When thermal TiSi2 ALD on Si-terminated C49-TiSi2(021) (a < c < b) using TiBr4/SiH3CH3 cycles (doses: 10 Pa for 2 s then 100 Pa for 10 s, with 5 s purges) is calculated with a mean-field microkinetic model on r²SCAN+rVV10//rev-vdW-DF2 (worse than guessing on published processes) (remark: this model missed its lab check; saturation is unsure, as dense layers rebuild the surface; no growth of TiSi2, with solid C favoured; that may be false, as this functional puts deposition too far uphill), the net areal density of Si atoms added per cycle at 300 °C is 0.00 atoms/nm², the net areal density of Ti atoms added per cycle at 300 °C is 0.00 atoms/nm², the net areal density of Si atoms added per cycle at 400 °C is 0.00 atoms/nm² and the net areal density of Ti atoms added per cycle at 400 °C is 0.00 atoms/nm².

We ran r²SCAN+rVV10 on the band of the Si-O stretch of OH bonded to Si (mixed with the motion of the slab's own bonds; bend of OH bonded to Si; the higher in wavenumber of 2 such; 7 modes per cell) at the reacting site before the step Zr-O-H* + HfCl4 → Zr-O-HfCl3* + HCl (earlier: ZrCl4 binds at O-H and loses Cl as HCl, then H2O replaces the grafted group's Cl with OH, releasing HCl (three times)) on alpha-cristobalite SiO2 (101) surface carrying 4.9 × 10¹⁴ single silanols/cm² (in-plane cell area of 1.6 nm²) (remark: such values missed their lab check in r2SCAN+rVV10) and found that its harmonic freq. (intensity-weighted avg.) is 950 cm^-1 and its harmonic vibrational frequency upon H-to-D isotopic substitution is 925 cm^-1.

When H transfer from adsorbed CH3CH2OH to the surface, leaving adsorbed CH2CH2OH, on Ru(0001) already bearing 1.9 MeCp ligands per square nanometer (in-plane cell area 1.59 nm²) is calculated with r²SCAN+rVV10//rev-vdW-DF2 (remark: the same calculation in rev-vdW-DF2 missed its lab check on clean surfaces' barriers), the activation energy from the adsorbed reactant is 0.92 eV and the activation barrier for the back reaction starting from separately adsorbed products is 1.12 eV.

We ran rev-vdW-DF2 on the band of the bend of OH bonded to Ga and In (the 2nd highest in wavenumber of 4 such; one mode per cell) at the reacting site before the step O-H* + WF6 → O-WF5* + HF on amorphous InGaZnO4 with 6.9 OH per nm² (1.2 nm² cell) (remark: such values missed their lab check in r2SCAN+rVV10; one small patch, and a learned potential made the glass) and found that its harmonic frequency is 918 cm^-1.

When the reaction SiH3CH3* → SiH2CH3* + H* on Si-terminated PtSi(011) (axes b < a < c) precovered with 5.1 F per nm² (1.58 nm² cell) is calculated with r²SCAN+rVV10//rev-vdW-DF2 (remark: the same calculation in rev-vdW-DF2 missed its lab check on clean surfaces' barriers), the activation barrier for the back reaction starting from separately adsorbed products is 0.43 eV.

When a single N atom inserted into amorphous Ru80P20 (one cell, lowest-energy site, 5 × Ru at 1.94, 1.95, 1.97, 2.05, 2.17 Å) is calculated with r²SCAN (remark: a learned potential made the glass), the net Bader charge of the nitrogen atom is -0.99 e, the est. partial vol. of N is 6.8 Å^3 and the maximum host-atom displacement (Ru atom) is 0.32 angstrom.

When Al substituting for Hf at the 180° domain wall on (010) in ferroelectric orthorhombic (Pca2_1) HfO2 (tetragonal pattern not reversed, polar layers in register, biaxially strained -1% across the polar axis, charge -1, defect at (0, 0, 0) of the non-polar parent's unit cell, 53 Å² of wall per defect, wall moves with O kept in its cation tetrahedron) is calculated with HSE06 on r²SCAN+rVV10 geometries (remark: not checked against measurements), the clean-wall barrier for an equal wall area is 0.193 eV.

When an O atom (neighbours Ga at 1.87 Å (which has 4 O), Zn at 2.03 Å (4 O), In at 2.26 Å (6 O), In at 2.61 Å (6 O)) in amorphous In-Ga-Zn-O (In:Ga:Zn = 2:2:1) (no defects, quench #8, broadening = 1 eV, energy calibrated to expt. ZnO peak) is calculated with LAK with a full core hole on r²SCAN geometries (remark: such values missed their lab check; a learned potential made the glass), the O K-edge absorption onset at a cross section of 0.25 Mb is 531.95 eV, the center of mass of the O K-edge XAS spectrum between 528 and 548 eV is 538.02 eV, the O K-edge NEXAFS peak position (1st of 3) is 533.7 eV, the energy of the 2nd of 3 peaks in the O K-edge XANES is 536.7 eV and the oxygen K-edge NEXAFS peak position (3rd peak out of 3) is 546.0 eV.

When an O atom (bonded to 3 Ga at 1.81 to 2.09 Å) in amorphous Ga-Zn-O with Ga:Zn = 5:1 (no defects, quench #6) is calculated with LAK on r²SCAN geometries (remark: such values missed their lab check; a learned potential made the glass), the C_Q (e²qQ/h) of ¹⁷O is 3.80 MHz.

We ran LAK on r²SCAN geometries on an O atom (bonded to 1 Ga and 3 Zn; 3.64 Å from the defect) at interstitial H (charge -1; as a hydroxyl; nearest metals Zn at 2.3 Å, In at 2.6 Å, Ga at 2.8 Å, In at 2.9 Å and Zn at 3.0 Å) in amorphous In-Ga-Zn-O (In:Ga:Zn = 5:1:3) (remark: such values missed their lab check; a learned potential made the glass; it may ionize in a larger cell; metals trap two of the electrons, and in HSE06 such forms are almost never as stable as charge +1) and found that its C_Q (e²qQ/h) of ¹⁷O is -2.19 MHz.

We ran rev-vdW-DF2 on the reaction CO2* → CO* + O* on Al/Ru-terminated RuAl(110) (remark: this method missed its lab check) and found that its activation energy from the adsorbed reactant is 0.11 eV and its transition-state energy referenced to the vapor-phase reactant is -0.54 eV.

When polar Pca2₁ ZrO2 with cation-site Al and anion-site H fractions of 6.25% and 3.12% respectively (zero external stress, one Zr30Al2O62H2 SQS supercell, one domain, index 1 for the long axis and 3 for the polar axis, pointing along P relative to fluorite) is calculated with GGA-PBEsol (remark: not checked against measurements), the piezoelectric charge constant d33 is -3.8 pm/V, the piezoelectric charge constant d31 is -2.4 pm/V, the piezoelectric charge constant d32 is -3.0 pm/V, the piezoelectric charge constant d15 is -3.8 pm/V, the piezoelectric charge constant d24 is 9.9 pm/V and the effective piezoelectric coefficient d33,f of a clamped film along c is -5.66 pm/V.

We ran PBE0-D3(BJ)/SMD//B3LYP-D4 on HF2⁻ attack on cluster-modeled low-k organosilicate (Si(OH)3-CH3) in water with Si-C bond rupture (plus 2 explicit H2O, etchant conc. 1 M, proceeding associatively) (remark: this method missed its lab check) and found that its largest free energy barrier at 25 °C measured from the reactants or any preceding minimum is 154.0 kJ mol⁻¹ and its base-10 logarithm of the per-bond Eyring rate in s⁻¹ at 25 °C and an etchant concentration of 1 mol L⁻¹ is -14.2.

When Os on Ni's site in Ni2Al3 (space group P-3m1) (rich limits set by the pure elements or spontaneous vacancies, ignoring other compounds) is calculated with RPBE on r²SCAN geometries (remark: not checked against measurements), the defect formation energy of dissolved Os, Ni-rich chemical potentials, bulk Os reference is 0.93 eV and the defect formation energy of dissolved Os, Al-rich chemical potentials, bulk Os reference is -0.56 eV.

When platinum at an interstitial site in germanium (Ge) (neutral charge state, defect density 1×10²⁰ cm⁻³) is calculated with PBEsol (partly with r²SCAN force constants) + T-matrix and Boltzmann transport (remark: the same calculation in r2SCAN missed its lab check; from a small supercell, whose images affect the defect strongly; the host's gap nearly or wholly closes in this functional; rough, as an atom is too loosely held to be harmonic; sensitive to a small gap between the defect's levels), the kL (T = 200 K) is 29.9 W m-1 K-1, the kL (T = 400 K) is 18.1 W m-1 K-1 and the kL (T = 600 K) is 13.0 W m-1 K-1.

When H_i near the Al2SiO5/GaN(0001) interface (GaN side of interface 1 ((0001) Ga face, adjoining Al2SiO5), distance 1.8 Å, bonded neighbors 1 N for charge +1 and 1 Ga for charge -1) is calculated with HSE (remark: one site in one model; one charge is only metastable; the H stays a proton, with its electrons on the stack's own atoms; this method missed its lab check; includes rebonding), the defect level above the GaN VBM for a change of charge from 0 to +1 with atoms frozen in the initial-state geometry is 2.07 eV, the energy gained by relaxing the defect in charge state +1 from the geometry of charge state 0 is 1.24 eV and the mass-weighted distortion ΔQ (+1/0) is 11.5 amu^½ Å.